Computed values

We ran GGA-PBEsol on a neutral N vacancy (next to 1 Al and 3 Ga) in GaAlN2 (P3m1) (36-atom cell) (remark: doubtful) and found that its total magnetization of the cell is 0.101 μB and its maximum local spin moment is 0.011 μB.
When Sn substituting for Sb in CsHgSb (P63/mmc) (12.5% Sn) is calculated with revPBE, the total magnetization of the cell is 0.971 μB and the maximum local spin moment is 0.757 μB.
When Al substituting for Hf (4-fold site) in hafnium(IV) nitride (I4$_{1}$/amd) (1/12 substitution) is calculated with GGA-PBEsol, the total magnetization of the cell is 0.929 μB and the maximum local spin moment is 0.061 μB.
When Zr substituting for Sc in NaScAg2As2 (P-62m) (1 in 6) is calculated with GGA-PBE, the total magnetization of the cell is 1 μB and the maximum local spin moment is 0.225 μB.